Calculations on a (110)-oriented surface of intermetallic ScZr2NbFe8 (space group P-4m2) with r2SCAN+rVV10 yield a work function Φ of 3.82 eV.
With r2SCAN+rVV10, we obtain for GeSi2Se6 (space group C2/c) a net spin moment of 0.00 μB/atom.
Calculations on FeGeHO4 (space group Cc) with DFT (r2SCAN) yield a net spin moment of 0.00 μB/atom.
With DFT (r2SCAN), we obtain for ordered MnSn0.5Ge0.5 (space group P21/m) a ΔEf of -0.09 eV per atom.
With r2SCAN+rVV10, we obtain for rhombohedral antimony triselenide (space group R-3m) a calculated smallest direct bandgap minus fundamental bandgap of an isolated layer of 0.26 eV, an isolated-layer ionization energy IE (work function if metallic) of 5.59 eV, a vacuum level offset ΔE_vac between the two sides of an isolated layer of 0.00 eV, a calculated band gap increase from bulk to freestanding monolayer of 0.62 eV and an areal magnetization of an isolated monolayer of 0 μB per nm².
With DFT (r2SCAN), we obtain for Sc2Ga3N5 (space group Pmn21) a ρ_calc of 5.28 g cm⁻³, an energy above the convex hull of competing phases of 113 meV per atom and a crystal binding energy relative to isolated atoms of 5.20 eV per atom.
Calculations on nickel manganese iron oxide (Ni3MnFe2O8) (space group Imma) with r2SCAN+U yield a volume per atom of 10.2 A^3/atom.
With DFT (r2SCAN), we obtain for Ge2HfN4 (space group R-3m) a volume per atom of 12.1 A^3/atom.
Calculations on B6Co2F3NO12 (space group R-3) with r2SCAN+U+rVV10 yield a calculated smallest direct gap of 3.13 eV.
With DFT (r2SCAN), we obtain for a (110)-oriented surface of intermetallic Fe8NiRh7 (space group Pm-3m) a surface energy per unit area of 2.03 J/m².
Calculations on intermetallic Ta7Re3Au (space group I4mm) with DFT (r2SCAN) yield a volume per atom of 17.0 A^3/atom.
Calculations on Ga2O6SiZn (space group Cmcm) with DFT (r2SCAN) yield a ΔEf of -2.28 eV per atom.
With r2SCAN+rVV10, we obtain for thallium barium fluoride (TlBaF5) (space group Pmn21) a volume per atom of 14.6 A^3/atom.
Calculations on nickel gallium aluminum sulfide (Ni2GaAlS5) (space group C2/m) with r2SCAN+rVV10 yield a ΔEf of -0.79 eV per atom.
Calculations on AgLaO5Sb2 (space group P-1) with r2SCAN+rVV10 yield a ρ_calc of 5.50 g cm⁻³, an energy above the convex hull of competing phases of 184 meV per atom and a crystal binding energy relative to isolated atoms of 4.89 eV per atom.
With DFT (r2SCAN), we obtain for a (010)-oriented surface of O7Rb2Se2 (space group P1) a surface energy per unit area of 0.14 J/m².